DFT results

[rev-vdW-DF2] monoclinic ZrAl2BaO6 in P2_1/m, no. 11, pressure: 6 GPa: calculated energy band gap = 2.13 eV
[PBEsol] trigonal CuPtCo in P3m1, no. 156, +4.5% (0001) biaxial strain, out-of-plane dimension fixed: calculated energy band gap = 0.00 eV
[RPBE] tetragonal Pt2LaGe2 in I4/mmm, no. 139, pressure: 8 GPa: calculated energy band gap = 0.00 eV [experiment: Pt2LaGe2 (P21/c) at ambient pressure: band gap = 0 eV (a metal, no gap)]
[GFN1-xTB (tight binding)] Mo3ReS4Se4 in P3m1, +1% biaxial strain in the (0001) plane (remark: doubtful: it relaxed to a cell whose proportions differ from the given one's by over 8%): calculated energy band gap = 0.00 eV
[HSE06] ilmenite-type ZnSiO3 in R-3, no. 148, pressure: 4.5 GPa: calculated energy band gap = 6.14 eV
[PBEsol+D3(BJ)+SOC] TiHfO4 in F-43m, +1% biaxial strain in the (001) plane, other dimensions held: calculated energy band gap = 3.99 eV [experiment: TiHfO4 (orthorhombic, Pbcn): optical gap = 3.42 eV (film, as deposited, indirect allowed transition, XPS Hf:Ti 0.48:0.52, optical absorption)]
[HSE06@PBE] tetragonal GaLiBa2O4 in P4/mmm, no. 123: calculated energy band gap = 3.14 eV
[PBE+U] monoclinic ordered Hf0.25Ti0.75O2 in P2/m, no. 10, -0.5% (100) biaxial strain: calculated energy band gap = 2.34 eV
[PBE] Ti3Ta3Al2C4 in P-3m1, +0.8% biaxial strain in the (11-20) plane: calculated energy band gap = 0.00 eV
[HSE03] trigonal ordered TiS0.5Se1.5 in P3m1, no. 156: calculated energy band gap = 0.00 eV
[vdW-DF-cx] rhombohedral ordered CoSi0.25Ge0.75 in R3, no. 146: calculated energy band gap = 0.00 eV
[HSE06] orthorhombic PbBaPI in Pmm2, no. 25, pressure: 1 GPa: calculated energy band gap = 0.47 eV